DFT results

HfNi₂B₂ (I4/mmm), B_{Ni} (q = 0) center, 25-atom supercell by v2-sregTM → D(E) averaged from about 0.4 eV below to about 0.4 eV above EF 0.514 states/eV per atom
ScPd₅In₄ (P4/mmm), In_{Sc} (q = 0) center, supercell size: 40 atoms, reference: pure elements by MACE-MPA-0 (machine-learned potential) → E_form 0.85 eV
InGa₅Sb₆ (P4̄m2), Cd_{Ga} center (site 3 of 3), sublattice concentration 1/10 by MS0 → calculated HOMO-LUMO gap 0.000 eV
tetragonal CsAgCl₂, V_{Cs} (q = 0) center, supercell size: 32 atoms, reference: pure elements by DFT-PBEsol → E_form 4.03 eV
TaMo₇ (R3̄m), W_{Mo} center (site 2 of 4), sublattice concentration 1/28 by r²SCAN+SOC → D(E) averaged from about 0.4 eV below to about 0.4 eV above EF 0.484 states/eV per atom
Mo₂S₂SeTe (C2/m), sheet, 1 ML by r²SCAN+rVV10 → cleaving energy 0.35 J m⁻²
Sc₂HfZn₆ (P6/mmm), Sc_{Zn} (q = 0) center, 27-atom supercell by DFT-PBEsol → D(E) averaged from about 0.4 eV below to about 0.4 eV above EF 0.635 states/eV per atom
MgRh5Zn4 (P4/mmm), Ga substituting for Zn (site 2 of 2), 1 in 16 by HISS (remark: doubtful: the average over energy may be far from the value at the Fermi level itself, and can even change the other way) → D(E) averaged from about 0.4 eV below to about 0.4 eV above EF 0.314 states/eV per atom
Sc₃Au₂Ga₄(001) (C2/m), 21.9-Å-thick slab by DFT-PBEsol → work function 4.13 eV
CaScAuTe₃(001) (P2₁/m), 9.6-Å-thick slab by DFT-PBEsol → calculated Eg^dir 0.388 eV
AuAg₂S₂(101) (I4/mmm), 7.2-Å-thick slab by hybrid DFT (HSE06) (remark: doubtful: it includes the strain energy of another functional's geometry) → surface energy per unit area 0.35 J m⁻²
NaLiAg₄Cl₆ (Cmmm) by PET-OMat-S+D3(BJ) (machine-learned potential) → enthalpy of formation -1.08 eV per atom
Zr₄PtGa₃ (Pmm2), Ga_{Pt} (q = 0) center, 32-atom supercell by DFT (r2SCAN) → D(E) averaged from about 0.4 eV below to about 0.4 eV above EF 0.655 states/eV per atom
La3RhAl3Ge2 (P31m), neutral Ge vacancy, 27-atom cell by vdW-DF2 → D(E) averaged from about 0.4 eV below to about 0.4 eV above EF 0.561 states/eV per atom
Al₅NAs₄ (Cm), V_{Al} (q = 0) center (site 5 of 5), 50-atom supercell by DFT-PBEsol → calculated largest Eg near the Fermi energy 0.754 eV, calculated HOMO-LUMO gap 0.000 eV
L1₂-ordered Pt₃Ag, Li_{Pt} center, sublattice concentration 1/24 by hybrid DFT (HSE06) → D(E) averaged from about 0.4 eV below to about 0.4 eV above EF 0.582 states/eV per atom
Sr₂ZnPAs (Cmc2₁) by hybrid DFT (HSE06) → volume per atom 26.4 Å^3/atom
La₃Au₂Si₄ (C2/m) by hybrid DFT (HSE06) → calculated band gap 0.00 eV
YNiIn₂(001) (Cmcm), 3.6-Å-thick slab by DFT (LDA) → D(E) averaged from about 0.2 eV below to about 0.2 eV above EF 1.192 states/eV per atom
SiSb₂Te₄ (R3̄m) by r²SCAN+rVV10 → unit-cell edge length a 4.221 angstrom, c-axis length 41.47 angstrom, mass density 6.087 g/cc, average nearest-neighbor distance 2.957 angstrom, average spacing between adjacent layers 13.82 angstrom
Ti4Zr2C5 (C2/m), Na substituting for Zr, 1 in 6 by DFT (r2SCAN) → substitution energy E_sub 3.79 eV
Sr2ZnGeN (P21/m), (010) surface, 9.4 Å film by OFR2 (remark: doubtful: it includes the strain energy of another functional's geometry) → surface energy per unit area 0.97 J m⁻²
Na₂AgPbCl₆ (R3), S_{Cl} center (site 2 of 2), sublattice concentration 1/24 by PET-MAD-S 1.6 (machine-learned potential) → substitution energy E_sub 2.03 eV
H₂MgHgO₂F₂ (Pm) by SevenNet-0+D3(BJ) (machine-learned potential) → bulk modulus K 78 GPa